Formula  Space group  System  Method  Average distance d_avg from Ni to the 14 nearest atoms [Å]
RuNiNb2  Pmma  2 + 2 superlattice  r²SCAN  2.869